First-principles data

With GGA-PBEsol, we obtain for AlAsGa2P2 [P3m1] a unit cell dimension a of 3.903 Å, a unit-cell parameter c of 9.569 Å, a crystallographic density Dx of 3.990 g cm⁻³ and a mean nearest-neighbour distance of 2.373 Å.
Calculations on Ni2ZnGa [Pmm2] (+1.5% uniaxial strain along [001]) with GGA-PBE yield a unit cell dimension a of 2.880 Å, a b-axis lattice constant of 5.792 Å, a unit-cell parameter c of 8.831 Å, a crystallographic density Dx of 8.536 g cm⁻³, a mean nearest-neighbour distance of 2.498 Å and a shortest bond length from Ga to its first coordination sphere of 2.480 Å.